r2SCAN ΔSCF gives a Zn atom (neighbours O at 1.95, 1.99, 2.05 and 2.13 Å; H at 1.69 Å; nearest metal Ga at 2.89 Å; 1.69 Å from the defect) at interstitial H (charge -1; as H on metal; nearest metals Zn at 1.7 Å, In at 1.8 Å, Ga at 2.9 Å, Zn at 3.0 Å and In at 3.2 Å) in amorphous InGaZnO4 (remark: not checked against measurements; a learned potential made the glass; usually not the lowest form at this charge; includes a lasting rearrangement of the glass; without the cell's charged background, about 0.2 eV higher per unit of positive charge) a core-level Zn 2p binding-energy shift (relative to its element's mean in the defect-free film) of -0.48 eV.